Relaxed structures from a DFT study of interstitial H in amorphous In2O3

They can include metastable forms and reference structures, such as a clean host or a free molecule. Learned potentials proposed many of the starting structures, and made any amorphous part.

A periodic cell (HIn72O108, charge +1), relaxed in r2SCAN:
181
Lattice="13.4333 0 0 0 13.4333 0 0 0 13.4333" pbc="T T T"
In 13.102 8.054 -0.001
O 11.969 0.337 0.149
In 9.931 6.736 0.18
In 2.054 10.75 0.164
In 7.606 1.078 0.279
O 1.08 3.962 0.401
O 5.589 7.357 0.378
In 9.849 10.172 0.358
O 6.753 2.98 0.473
O 3.971 4.665 0.744
In 12.56 4.768 0.831
In 12.636 11.794 0.861
O 3.049 12.382 0.945
O 11.197 8.396 1.056
O 0.518 9.614 1.106
In 8.003 4.451 1.335
O 6.001 13.39 1.329
In 2.735 2.871 1.399
In 7.283 8.332 1.415
O 6.061 10.108 1.429
O 1.106 1.396 1.466
O 3.436 9.575 1.511
In 10.574 1.128 1.626
O 12.026 2.848 1.702
O 8.434 6.554 1.772
In 7.468 11.772 1.783
O 0.123 6.494 1.921
O 10.906 5.43 1.958
In 4.89 6.222 2.057
In 1.911 8.236 2.064
O 8.602 9.905 2.078
O 10.938 11.407 2.069
O 8.63 0.303 2.161
H 6.3 2.479 2.338
O 9.154 3.043 2.429
O 6.36 4.868 2.647
O 0.366 12.106 2.572
In 2.1 13.211 2.616
O 3.58 1.424 2.754
O 3.005 6.604 2.829
In 11.621 7.218 2.755
In 4.674 10.4 3.038
In 13.419 2.139 3.205
O 1.841 3.533 3.207
O 6.346 2.173 3.269
O 6.308 7.638 3.321
In 5.241 0.265 3.354
O 11.728 0.761 3.367
In 1.222 5.526 3.467
In 10.161 10.042 3.489
In 10.743 3.912 3.56
O 6.305 11.803 3.578
O 3.604 12.138 3.811
In 8.377 1.633 3.922
O 10.023 7.951 3.946
In 8.176 6.78 4.043
O 1.381 8.814 4.008
In 12.368 12.371 4.07
O 12.746 3.867 4.287
O 1.243 0.88 4.449
In 6.052 4.076 4.533
O 12.545 6.958 4.547
O 11.953 10.428 4.547
In 3.013 2.331 4.618
O 9.559 5.248 4.764
O 4.668 9.432 4.883
O 10.027 2.41 4.957
O 9.081 10.834 5.015
O 4.143 4.038 5.194
In 13.031 8.876 5.237
O 7.706 0.25 5.295
O 4.617 0.961 5.346
O 1.486 5.599 5.439
In 7.256 11.683 5.436
O 6.812 5.768 5.541
In 2.734 8.834 5.543
In 5.868 7.83 5.642
O 7.275 2.881 5.738
In 10.829 6.649 5.821
O 8.004 8.059 5.912
In 3.658 12.275 5.951
O 12.385 13.075 6.144
In 0.217 4.118 6.288
O 1.983 2.757 6.429
In 10.947 1.481 6.499
O 3.856 7.312 6.523
O 2.431 10.674 6.517
In 0.693 0.782 6.593
In 8.5 4.272 6.622
In 3.208 5.295 6.555
In 6.381 1.086 6.662
O 11.263 8.514 6.687
In 9.331 9.591 6.691
O 5.565 12.136 6.724
O 0.881 8.504 6.792
O 12.273 5.542 6.951
O 12.751 2.373 7.117
O 2.56 0.066 7.215
O 9.553 5.918 7.434
O 7.779 10.959 7.353
In 3.258 1.876 7.85
O 9.922 3.08 7.797
O 1.498 5.214 7.921
O 6.054 8.157 7.874
In 0.352 6.913 8.016
O 10.374 0.226 8.062
O 5.261 2.165 8.116
In 7.812 7.019 8.097
O 10.455 10.887 8.094
In 1.546 10.05 8.315
In 12.06 12.235 8.286
In 6.022 10.688 8.413
O 7.585 0.668 8.46
In 11.061 4.797 8.51
O 4.086 5.203 8.546
O 7.351 4.848 8.554
O 9.112 8.545 8.622
O 0.2 0.289 8.735
In 4.155 7.77 8.731
In 8.892 12.094 8.79
In 11.228 8.819 8.866
O 12.928 10.249 8.888
O 4.221 9.914 9.03
O 2 8.074 9.097
In 9.351 1.636 9.344
In 5.594 4.031 9.321
O 12.183 6.932 9.33
O 2.142 2.63 9.405
O 12.853 4.118 9.504
In 13.034 2.099 9.607
In 2.296 4.771 9.762
O 5.571 12.343 9.765
O 1.899 11.348 9.857
In 6.181 0.9 10.01
O 7.738 10.687 10.018
O 7.709 6.986 10.395
O 10.36 4.946 10.5
O 12.171 12.429 10.485
O 11.126 1.723 10.607
In 3.836 11.363 10.604
O 8.997 13.146 10.629
O 5.051 2.494 10.709
O 8.367 2.871 10.729
In 8.236 4.98 10.698
O 3.986 7.119 10.756
In 8.545 8.897 10.81
O 10.651 9.252 10.848
In 0.917 12.889 10.795
In 12.471 5.549 11.008
O 1.161 5.954 11.118
In 2.068 8.061 11.238
In 12.413 10.444 11.152
In 2.87 1.988 11.29
O 6.139 4.96 11.356
O 3.115 13.336 11.351
O 0.708 1.498 11.454
O 3.192 4.123 11.566
In 5.885 7.051 11.624
O 0.122 8.794 11.572
In 7.075 11.816 11.622
O 6.352 9.061 11.734
In 10.717 13.279 11.838
In 10.184 3.183 11.956
O 3.1 9.768 12.041
O 6.457 0.417 12.07
O 5.11 11.479 12.387
O 12.159 3.663 12.475
O 0.511 11.707 12.559
In 5.168 3.575 12.654
O 11.218 11.256 12.742
O 9.033 4.899 12.912
O 11.957 6.367 12.859
In 2.306 5.414 12.965
O 8.788 8.434 13.01
O 9.597 1.476 13.142
O 3.817 1.95 13.237
In 4.896 9.513 13.203
In 4.491 13.337 13.205
In 13.279 1.999 13.313
O 8.339 11.723 13.293
O 1.879 7.391 13.381

A periodic cell (HIn72O108, charge +1), relaxed in HSE06:
181
Lattice="13.4333 0 0 0 13.4333 0 0 0 13.4333" pbc="T T T"
In 13.121 8.032 0.005
O 11.958 0.345 0.135
In 9.946 6.737 0.192
In 2.046 10.739 0.176
In 7.607 1.08 0.281
O 6.77 2.985 0.443
O 1.081 3.953 0.397
O 5.602 7.357 0.373
In 9.858 10.181 0.383
O 3.965 4.65 0.719
In 12.562 4.757 0.833
In 12.613 11.825 0.856
O 3.035 12.378 0.942
O 11.227 8.347 1.059
O 0.555 9.568 1.113
In 8.01 4.447 1.328
O 5.996 13.39 1.332
In 2.734 2.849 1.385
In 7.294 8.327 1.424
O 6.052 10.095 1.447
O 1.108 1.391 1.459
O 3.442 9.58 1.524
In 10.571 1.158 1.611
O 12.039 2.832 1.684
O 8.439 6.539 1.758
In 7.445 11.76 1.781
O 10.926 5.411 1.976
In 4.916 6.207 2.024
O 0.14 6.454 1.951
O 10.934 11.309 2.014
O 8.635 0.316 2.146
In 1.932 8.236 2.073
O 8.587 9.907 2.089
H 6.303 2.484 2.359
O 9.156 3.059 2.437
O 6.343 4.831 2.623
O 0.366 12.099 2.558
In 2.098 13.205 2.61
O 3.574 1.41 2.757
O 3.042 6.606 2.788
In 11.632 7.194 2.766
In 4.677 10.391 3.056
In 13.407 2.12 3.193
O 1.851 3.511 3.187
O 11.75 0.706 3.304
O 6.353 2.162 3.279
O 6.338 7.608 3.304
In 5.235 0.264 3.36
In 1.317 5.507 3.423
In 10.151 10.045 3.503
In 10.729 3.917 3.585
O 6.303 11.81 3.584
O 3.601 12.13 3.822
In 8.381 1.622 3.903
O 10.02 7.959 3.92
O 1.391 8.781 4.025
In 8.191 6.799 4.051
In 12.427 12.381 4.102
O 12.717 3.809 4.291
O 1.23 0.876 4.44
In 6.048 4.084 4.523
O 11.962 10.444 4.532
In 3.009 2.328 4.613
O 12.505 6.987 4.576
O 9.566 5.26 4.788
O 10.048 2.345 4.913
O 4.658 9.366 4.857
O 9.061 10.827 5.025
O 4.14 4.043 5.179
In 13.022 8.885 5.226
O 7.67 0.278 5.29
O 4.62 0.968 5.341
O 1.487 5.564 5.398
In 7.262 11.715 5.441
O 6.814 5.768 5.517
In 2.73 8.829 5.56
O 7.275 2.917 5.746
In 5.868 7.8 5.655
In 10.816 6.664 5.847
O 7.997 8.067 5.912
In 3.643 12.285 5.952
O 12.409 13.076 6.15
In 0.194 4.133 6.253
O 1.983 2.765 6.417
In 10.942 1.512 6.51
O 3.82 7.301 6.539
In 0.683 0.809 6.596
In 3.19 5.284 6.551
O 2.469 10.655 6.552
In 6.383 1.139 6.66
In 8.458 4.316 6.65
O 11.222 8.535 6.689
In 9.296 9.602 6.705
O 5.548 12.123 6.699
O 0.845 8.521 6.799
O 12.255 5.54 6.96
O 12.747 2.389 7.087
O 2.548 0.091 7.185
O 7.775 11.006 7.371
O 9.539 5.93 7.456
In 3.25 1.89 7.837
O 9.903 3.094 7.782
O 6.036 8.055 7.85
O 1.479 5.235 7.905
In 0.351 6.928 8.022
O 10.377 0.247 8.052
O 5.243 2.161 8.116
In 7.816 7.03 8.14
O 10.453 10.911 8.092
In 1.508 10.067 8.318
In 12.056 12.258 8.296
In 6.015 10.804 8.416
O 7.575 0.697 8.47
In 11.053 4.78 8.505
O 4.044 5.102 8.53
O 7.338 4.857 8.578
O 9.092 8.573 8.631
O 0.183 0.31 8.735
In 4.151 7.82 8.726
In 11.216 8.837 8.85
In 8.91 12.096 8.816
O 12.913 10.272 8.889
O 2.007 8.12 9.1
O 4.3 9.93 9.066
In 9.355 1.642 9.341
In 5.587 4.03 9.328
O 12.199 6.965 9.328
O 2.142 2.604 9.408
O 12.837 4.105 9.512
In 13.039 2.096 9.64
In 2.271 4.738 9.736
O 1.913 11.368 9.843
O 5.544 12.378 9.783
In 6.195 0.904 10.027
O 7.742 10.716 10.051
O 7.725 6.997 10.42
O 10.365 4.961 10.487
O 12.193 12.423 10.493
O 11.13 1.728 10.603
In 3.83 11.359 10.62
O 9.033 13.173 10.612
O 5.074 2.494 10.714
O 8.404 2.895 10.722
In 8.24 4.99 10.718
O 4.004 7.146 10.727
In 8.55 8.915 10.829
O 10.649 9.265 10.818
In 0.918 12.874 10.816
In 12.468 5.563 10.991
O 1.164 5.945 11.084
In 2.07 8.055 11.241
In 12.396 10.435 11.16
In 2.878 1.976 11.286
O 6.136 4.973 11.359
O 3.108 13.331 11.369
O 0.713 1.483 11.464
O 3.177 4.103 11.544
In 5.885 7.065 11.617
O 0.133 8.813 11.597
In 7.056 11.8 11.656
O 6.369 9.062 11.775
In 10.735 13.289 11.824
In 10.194 3.188 11.952
O 6.476 0.4 12.075
O 3.1 9.761 12.06
O 5.096 11.478 12.395
O 12.157 3.652 12.48
In 5.17 3.575 12.65
O 0.508 11.703 12.584
O 11.202 11.266 12.726
O 9.049 4.908 12.912
In 2.296 5.386 12.939
O 11.979 6.35 12.855
O 8.829 8.447 13.019
O 9.593 1.49 13.141
O 3.825 1.943 13.228
In 4.896 9.514 13.219
In 4.483 13.33 13.218
In 13.278 1.999 13.316
O 8.317 11.705 13.31
O 1.878 7.353 13.363
